Simulation summary

PET-MAD-S 1.6 (machine-learned potential) predicts that LaCuO2 in #194 (ε_biax = -0.5% in the (0001) plane) has an energy relative to the unstrained cell of 0.445 meV/atom and a mean in-plane stress, positive in tension of -0.794 GPa.
r²SCAN gives wurtzite magnesium telluride in #186 (under +1.5% shear between [11-20] and [0001]) an energy relative to the unstrained cell of 0.277 meV/atom and a shear stress of 0.176 GPa.
PBEsol+D3(BJ) gives kesterite-type CZTS (ε_biax = -2.4% in the (001) plane) an energy relative to the unstrained cell of 4.863 meV/atom and a mean in-plane stress, positive in tension of -2.120 GPa.
r²SCAN predicts that ordered In0.5Ga0.5P0.5As0.5 in #25 (ε_[001] = -3.6%, uniaxial) has an energy relative to the unstrained cell of 7.060 meV/atom and a uniaxial stress, positive in tension of -2.447 GPa.
r²SCAN gives GaAl2PSb2 in #156 (ε_biax = +2.4% in the (0001) plane) an energy relative to the unstrained cell of 11.58 meV/atom and a mean in-plane stress, positive in tension of 2.839 GPa.
PBEsol gives LiSrP in #187 (ε_biax = +1.2% in the (11-20) plane) an energy relative to the unstrained cell of 2.030 meV/atom and a mean in-plane stress, positive in tension of 1.214 GPa.
PET-MAD-S 1.6 (machine-learned potential) predicts that molybdenum diarsenide in #12 (under +6.75% shear between [001] and [010]) has an energy relative to the unstrained cell of 20.17 meV/atom and a shear stress of 5.547 GPa.
PET-MAD-S 1.6 (machine-learned potential) predicts that InAl5AsSb5 in P3m1 (-1.5% biaxial strain in the (11-20) plane) has an energy relative to the unstrained cell of 4.210 meV/atom and a mean in-plane stress, positive in tension of -1.555 GPa.
r²SCAN+D3(BJ) gives CdI2-type SiS2 in P-3m1 (+1.5% biaxial strain in the (0001) plane) an energy relative to the unstrained cell of 6.357 meV/atom and a mean in-plane stress, positive in tension of 3.644 GPa.
r²SCAN predicts that cubic copper(I) nitride (ε_biax = +0.8% in the (110) plane) has an energy relative to the unstrained cell of 0.916 meV/atom and a mean in-plane stress, positive in tension of 1.341 GPa.
r²SCAN predicts that gallium monoxide in #44 (ε_[010] = +1%, uniaxial) has an energy relative to the unstrained cell of 0.455 meV/atom and a uniaxial stress, positive in tension of 0.949 GPa.
PBEsol gives Ge3Si6C in #8 (ε_[001] = -3%, uniaxial) an energy relative to the unstrained cell of 10.23 meV/atom and a uniaxial stress, positive in tension of -5.822 GPa.